DFT results

Calculations on an atomically thin sheet of Bi1 Sb3 Se3 Te3 with HSE06@PBE yield an EA of 4.47 eV. With DFT (PBE), we obtain for an atomically thin sheet of S3 Sb1 Y1 an EA of 4.29 eV. Calculations on a sheet of WMoO6 (+2% biaxial strain in its plane) with DFT (PBE) (remark: doubtful) yield an EA of 8.57 eV. Calculations on an atomically thin sheet of cadmium tin oxide CdSn$_{3}$O$_{4}$ with HSE06@PBE (remark: doubtful) yield an EA of 2.44 eV. Calculations on an atomically thin sheet of Se1 Te1 W1 (biaxial in-plane strain ε = +1.5%) with DFT (PBE) yield an EA of 3.74 eV. Calculations on an atomically thin sheet of Cl5 I1 Sn3 with HSE06@PBE (remark: doubtful) yield an EA of 3.78 eV. Calculations on an atomically thin sheet of Se6 Sn1 Te2 W3 with PBE0@PBE (remark: doubtful: the step to a band edge, which was taken from another method's bands, may not hold here) yield an EA of 4.19 eV. With DFT (PBEsol), we obtain for an atomically thin sheet of Ge1 Sb2 Te4 an EA of 4.13 eV. Calculations on an atomically thin sheet of Bi1 Sb1 Te3 (biaxial in-plane strain ε = +1.5%) with WC yield an EA of 4.63 eV. Calculations on an atomically thin sheet of Ga3 S2 Te1 (ΔL/L$_{0}$ = +3% along the in-plane direction orthogonal to a shortest lattice vector, other dimensions clamped) with HSE06@PBE yield an EA of 3.92 eV. Calculations on an atomically thin sheet of Ge1 S1 (+2.4% in-plane uniaxial strain perpendicular to the shortest lattice vector) with DFT (PBEsol) yield an EA of 3.44 eV. With DFT (PBE), we obtain for an atomically thin sheet of As1 Bi3 Se3 Te3 (remark: doubtful) an EA of 4.75 eV. With DFT (PBEsol), we obtain for an atomically thin sheet of tin oxide SnO (remark: doubtful: it relaxed to a cell whose proportions differ from the given one's by over 8%) an EA of 3.03 eV. With HSE06@PBE, we obtain for an atomically thin sheet of lead oxide PbO (constrained to the SnO lattice) an EA of 2.27 eV. Calculations on an atomically thin sheet of ordered Sn$_{0.5}$Ge$_{0.5}$HfO$_{3}$ with PBE0@PBE (remark: doubtful) yield an EA of 1.89 eV. Calculations on an atomically thin sheet of ordered Zn$_{0.5}$Hg$_{0.5}$Br$_{2}$ (biaxial in-plane strain ε = +3.6%) with HSE06@PBE yield an EA of 4.51 eV. Calculations on an atomically thin sheet of Al1 As2 B1 with PBE+D3(BJ) yield an EA of 3.60 eV. With revPBE, we obtain for an atomically thin sheet of tungsten selenide WSe$_{2}$ (constrained to the WS$_{2}$ lattice) an EA of 3.38 eV. Calculations on an atomically thin sheet of ordered SnS$_{0.5}$Te$_{0.5}$ (biaxial in-plane strain ε = +2%) with HSE06@PBE yield an EA of 3.41 eV. With LAK, we obtain for a sheet of ZrSSe an EA of 5.08 eV. With HSE06@PBE, we obtain for an atomically thin sheet of ordered InTe$_{0.25}$Se$_{0.625}$S$_{0.125}$ (-3% in-plane uniaxial strain perpendicular to the shortest lattice vector) an EA of 3.86 eV. With HSE06 hybrid DFT, we obtain for an atomically thin sheet of tungsten molybdenum sulfide W$_{2}$MoS$_{6}$ (biaxial in-plane strain ε = +1%) an EA of 3.90 eV. Calculations on a sheet of GeSb2Se4 with HSEsol (remark: doubtful) yield an EA of 4.89 eV. Calculations on an atomically thin sheet of ordered GaSe$_{0.5}$S$_{0.5}$ with HSE06@PBE (remark: doubtful) yield an EA of 3.53 eV. With DFT (PBE), we obtain for an atomically thin sheet of Ge1 S1 Se1 (remark: doubtful) an EA of 5.90 eV. With PBE0@PBE, we obtain for an atomically thin sheet of ordered MoS$_{0.5}$Se$_{1.5}$ (biaxial in-plane strain ε = +0.75%) (remark: doubtful) an EA of 3.60 eV. Calculations on an atomically thin sheet of zirconium tin sulfide ZrSnS$_{4}$ with DFT-LDA yield an EA of 6.51 eV. Calculations on an atomically thin sheet of As2 S1 Te2 (constrained to the Sb$_{2}$STe$_{2}$ lattice) with PBE+D3 (remark: doubtful) yield an EA of 5.79 eV. With PBE0@PBE, we obtain for an atomically thin sheet of As1 Cl1 In1 Lu1 (remark: doubtful) an EA of 2.51 eV. With DFT (PBEsol), we obtain for an atomically thin sheet of zinc tin bromide ZnSnBr$_{6}$ an EA of 5.00 eV. With r2SCAN meta-GGA, we obtain for an atomically thin sheet of Ge1 S4 Sb2 (remark: doubtful) an EA of 4.85 eV. Calculations on a sheet of In3GaSe3S (-1.5% biaxial strain in its plane) with r2SCAN meta-GGA (remark: doubtful) yield an EA of 4.11 eV.